First-principles data

[r2SCAN+rVV10] Zr2CoGa (space group P21/m), (100) surface, 10.2 Å film: work function φ = 3.80 eV
[HSE06 hybrid DFT] Co2Ga2Sn (space group P-3m1), (0001) surface, 4.9 Å film (remark: doubtful): work function φ = 4.75 eV
[DFT (PBEsol)] Ti3Pd3Ge2Si, (10-10) slab, thickness ≈ 11 Å, indices referred to the ordered cell: work function φ = 3.80 eV
[vdW-DF3-opt2] BaSrCu2Si2, (11-20) slab, roughly 8 Å in thickness, outermost Ba sites occupied by La: work function φ = 3.69 eV
[DFT-LDA] PtVMoSe6 (space group Cm), 2D form, layer number N = 1: work function φ = 5.61 eV
[v2-sregTM] (100)-oriented SrMg2SnSi surface (space group I4mm), 9.2-Å-thick slab: work function φ = 3.39 eV
[SG4] MgSc5Ni4 (space group P4/mmm), (110) surface, 8.9 Å film: work function φ = 3.37 eV
[PBEsol+U] CrPd2O6, neutral Cr-on-Pd antisite defect (CrPd) in a sheet, 27 atoms/cell (remark: doubtful): work function φ = 7.58 eV
[HSE06 hybrid DFT] (100)-oriented ScIrGa surface (space group Pnma), 12.6-Å-thick slab: work function φ = 3.12 eV
[r2SCAN meta-GGA] MnFeNi2 (space group R3m), (11-20) surface, 7.3 Å film (remark: doubtful): work function φ = 3.97 eV
[r2SCAN meta-GGA] CrAl, (110) slab, roughly 11 Å in thickness, outermost Al sites occupied by Ga (remark: doubtful): work function φ = 4.38 eV
[r2SCAN meta-GGA] (001)-oriented Sc5ZrRu6 surface (space group Immm), 20.2-Å-thick slab: work function φ = 4.05 eV
[MS0] Mo2ReS4Se2 (space group Cm), 2D form, thickness of 2 layers: work function φ = 4.11 eV
[HSE06 hybrid DFT] VNbCSn (space group P-6m2), (11-20) surface, 6.3 Å film: work function φ = 3.93 eV
[DFT (PBEsol)] RhNi (space group I41/amd), (100) surface, 9.0 Å film: work function φ = 5.17 eV
[HSE03] Ag2MoBr6, neutral Mo-on-Ag antisite defect (MoAg) in a sheet, 36 atoms/cell (remark: doubtful: this k-mesh is coarse for a metal): work function φ = 6.56 eV